Simulation summary

r²SCAN run on amorphous In-Zn-O with In:Zn = 1:1, O atom (bonded to 1 In and 3 Zn; 3.78 Å from the defect) at an O vacancy holding two H (charge +2; as one H on metal and a hydroxyl; the missing O was bonded to 4 In; nearest metals In at 1.9 Å, In at 2.2 Å, In at 2.3 Å, In at 2.3 Å and Zn at 3.5 Å) (remark: such values missed their lab check; a learned potential made the glass) finished: nuclear quadrupole coupling constant C_Q of ¹⁷O = 3.42 MHz, asymmetry parameter of the nuclear quadrupole interaction = 0.66
r²SCAN run on low-density non-crystalline InGaZnO4 (mass density 5.53 g/cm³), O atom (bonded to 2 In and 2 Ga at 1.87 to 2.55 Å), defect-free, quenched sample 1 (remark: such values missed their lab check; a learned potential made the glass; the sign means little, as η is near 1) finished: nuclear quadrupole coupling constant C_Q of ¹⁷O = -2.19 MHz, asymmetry parameter of the nuclear quadrupole interaction = 0.97